Simulation summary

compound, symmetry, system, functional, remark, result
orthorhombic La3Sn2Zn2, Immm, -, MACE-MPA-0 (machine-learned potential), -, bulk modulus B_0 51 GPa
chalcopyrite cadmium germanium phosphide, -, "palladium substituting for germanium, 6.25% Pd substitution", vdW-DF2, "doubtful: the moment doesn't fit the electron count, so bands are partly filled on this k-mesh", net spin magnetization integrated over the cell 1.567 Bohr magnetons; maximum local spin moment 0.365 Bohr magnetons
rhombohedral BiO6Sn2Ta, R3, "gallium substituting for tin (site 2 of 2), substitution level 1/8", TPSSh, -, net spin magnetization integrated over the cell 1 Bohr magnetons; maximum local spin moment 0.348 Bohr magnetons
rhombohedral Cu2MgZn4, R-3m, -, SevenNet-0 (machine-learned potential), -, single-crystal elastic constant C11 120.4 GPa; single-crystal elastic constant C12 76.88 GPa; single-crystal elastic constant C13 53.58 GPa; single-crystal elastic constant C33 88.48 GPa; single-crystal elastic constant C44 6.03 GPa
TaRh5Ga4, P4/mmm, -, MACE-MPA-0 (machine-learned potential), without LO-TO splitting, highest-frequency Γ mode without LO–TO splitting 215 1/cm
tetragonal BaO2, I4/mmm, "(100) surface, 3.8 Å film", HSE06 hybrid DFT, -, calculated electronic band gap 3.72 eV
cubic AlCoCuIr, F-43m, -, HSE06 hybrid DFT, -, mean density of states in a window of roughly ±0.2 eV centred on E_F 0.295 states/eV per atom; spin polarization P close to the Fermi level -22.96 %; maximum local spin moment 1.814 Bohr magnetons
cubic Ba2InO6Pt, Fm-3m, "phosphorus substituting for oxygen, substitution level 1/24", r2SCAN+D3(BJ)-ATM, -, mean density of states in a window of roughly ±0.4 eV centred on E_F 0.500 states/eV per atom
orthorhombic K2O4PTl, Imm2, -, SCAN+rVV10, doubtful: it includes the strain energy of another functional's geometry, formation energy from the elements -2.21 eV atom⁻¹
tetragonal Pt3V2Zn, P4/mmm, "(110) slab, t_film = 7.7 Å", r2SCAN meta-GGA, -, mean density of states in a window of roughly ±0.2 eV centred on E_F 0.873 states/eV per atom
tetragonal barium copper sulfur fluoride (BaCuSF), P4/nmm, "(100) slab, t_film = 16.1 Å", SevenNet-0 (machine-learned potential), -, surface energy 0.27 J/m²
BaPt4In, F-43m, "Eu substituting for Ba, 1 in 4", r2SCAN meta-GGA, -, mean density of states in a window of roughly ±0.4 eV centred on E_F 0.596 states/eV per atom; spin polarization P close to the Fermi level 42.56 %; net spin magnetization integrated over the cell 6.66 Bohr magnetons; maximum local spin moment 6.706 Bohr magnetons
tetragonal CaPt4Si2, P4_2/mnm, "neutral silicon self-interstitial, 28-atom cell, chemical potentials of the pure elements", SevenNet-l3i5 (machine-learned potential), -, E_form 1.43 eV
monoclinic Pb5SSe2Te2, C2/m, "(010) slab, t_film = 8.8 Å", revTPSS, -, IP 4.70 eV
monoclinic BHO4Zn2, P2_1, "neutral oxygen monovacancy (site 4 of 4), simulation box of 32 atoms", r2SCAN meta-GGA, -, mean outward NN displacement Δr around the defect -0.141 Å; largest displacement of a host atom 0.511 Å
tetragonal CuIn3Sr, I4mm, "barium substituting for strontium, substitution level 1/5", DFT (PBEsol), -, mean density of states in a window of roughly ±0.4 eV centred on E_F 0.402 states/eV per atom
monoclinic CdHg2Se2Te, Cm, "sulfur substituting for tellurium, substitution level 1/6", DFT (PBEsol), -, calculated occupied-unoccupied gap 0.000 eV
monoclinic IrV9, C2/m, "(010) slab, t_film = 4.2 Å", HSE06 hybrid DFT, -, calculated electronic band gap 0.00 eV
tetragonal Ni2P2Sc, I4/mmm, "(100) slab, t_film = 5.6 Å", mTASK, -, work function φ 3.85 eV
orthorhombic Cd4HgS4Se, Imm2, "(010) slab, t_film = 8.3 Å", r2SCAN+SOC, doubtful: it includes the strain energy of another functional's geometry, surface energy 0.38 J/m²
tetragonal CrIrTi2, P4/mmm, "neutral antisite titanium on the iridium sublattice, simulation box of 32 atoms", BLYP, "doubtful: the average over energy may be far from the value at the Fermi level itself, and can even change the other way", mean density of states in a window of roughly ±0.4 eV centred on E_F 0.999 states/eV per atom
rhombohedral Cu3Ir, R-3m, -, HSE06 hybrid DFT, doubtful: it includes the strain energy of another functional's geometry, formation energy from the elements 0.06 eV atom⁻¹
tetragonal SbTeU, P4/nmm, "rhenium substituting for uranium, substitution level 1/8", DFT-LDA, doubtful: it includes the strain energy of another functional's geometry, substitution energy 3.53 eV
Cd4SSe3, Pm, "neutral Se vacancy (site 6 of 6), 32-atom cell", AM05, -, calculated largest spacing between adjacent energy levels near the Fermi level 1.103 eV; calculated occupied-unoccupied gap 1.103 eV
Sc2FeAl4Ge2, I4/mmm, "(101) surface, 7.8 Å film", DFT (PBEsol), -, surface energy 1.66 J/m²
tetragonal Br4Cs2I2Tc, I4/mmm, -, DFT (PBEsol), "doubtful: a missing or small moment may come from starting with too little spin, or none", mean density of states in a window of roughly ±0.4 eV centred on E_F 0.853 states/eV per atom
triclinic Mo4P6TaW, P1, "neutral phosphorus monovacancy (site 1 of 2), 36-atom cell, chemical potentials of the pure elements", r2SCAN meta-GGA, -, E_form 3.35 eV
rhombohedral CoMgO6Y2, R-3, -, SevenNet-0 (machine-learned potential), -, lowest zone-center optical phonon frequency (negative if imaginary) 80.35 1/cm
orthorhombic Cu3O5Sr2, Cmmm, "(100) slab, t_film = 3.9 Å", BLYP, -, mean density of states in a window of roughly ±0.2 eV centred on E_F 0.611 states/eV per atom
tetragonal NiPt2Y3, P4/mmm, "(110) slab, t_film = 12.1 Å", r2SCAN+rVV10, -, surface energy 1.32 J/m²
BaNiRuGe2, I-4m2, "(100) surface, 4.0 Å film", r2SCAN+rVV10, -, surface energy 1.41 J/m²
tetragonal CaIrSn3, I4mm, "(100) slab, t_film = 9.5 Å", HSE06 hybrid DFT, -, work function φ 4.04 eV